DFT results

lead(II) selenide in #63, freestanding sheet, 4-layer stack
functional: LDA
electron affinity: 3.91 eV
experiment: PbSe (Fm-3m): electron affinity = 4.2 eV

chalcopyrite copper indium sulfide
functional: HSE06
calculated band gap: 1.22 eV
experiment: band gap = 1.5 eV (chalcopyrite, 298 K)

LiCu2F5 in Cmcm, (001) surface, 14.6 Å film
functional: r2SCAN
surface energy: 0.39 J/m²

YScAlN3 in #156, O_N (next to 3 Sc and 3 Y), 1 in every 12 substituted
functional: PBE
substitution energy: -2.88 eV

CdZn3O4 in #8
functional: PBEsol
lattice constant a: 12.19 Å
lattice constant b: 3.310 Å
lattice constant c: 5.766 Å
density: 6.010 g/cm³
mean distance to the nearest neighbour: 1.996 Å
β of the conventional cell: 117.7 °

germanium in #164, V_Ge^0, 36-site supercell
functional: HSE06
calculated gap between filled and empty levels: 0.000 eV
net spin moment of the cell: 0.000 μB
largest spin moment on one atom: 0.000 μB

A15 Nb3Ga in Pm-3n, Al substituting for Ga, 12.5% Al
functional: PBE
density of states within about 0.4 eV of the Fermi level: 1.281 states/eV per atom

tungsten telluride, Te_W^0 in a sheet, 36-site supercell
functional: PBE
electron affinity: 4.36 eV

Ti2SiGe in #31, (100) surface plane, 3.7 Å thick film
functional: LDA
density of states within about 0.2 eV of the Fermi level: 0.985 states/eV per atom

HfZr2S6 in #164, Ti_Hf, 1 in every 4 substituted
functional: HSE03
calculated widest gap near the Fermi level: 1.308 eV
calculated gap between filled and empty levels: 1.308 eV

skippenite (Bi2Se2Te)
functional: PBE+D3(BJ)
formation energy: -0.31 eV per atom
experiment: formation enthalpy = -128 kJ/mol

NbV5Sn2 in #115
functional: PBE
density: 7.634 g/cm³
mean distance to the nearest neighbour: 2.522 Å
lattice constant a: 5.064 Å
lattice constant c: 4.961 Å
mean distance from V to its 14 nearest neighbours: 2.921 Å
mean distance from Nb to its 14 nearest neighbours: 2.938 Å

W2SSe3 in #12, freestanding sheet, 2-layer stack
functional: rev-vdW-DF2
remark: doubtful
mean electron effective mass: 0.52 electron masses

TiGeSi in #15, (001) surface plane, 4.4 Å thick film
functional: PBE
density of states within about 0.2 eV of the Fermi level: 0.756 states/eV per atom

Al2PSb in #115
functional: PBE
calculated widest gap near the Fermi level: 0.630 eV
calculated gap between filled and empty levels: 0.630 eV

rock-salt magnesium selenide, (001) surface plane, 10.9 Å thick film
functional: rSCAN
electron affinity: 3.07 eV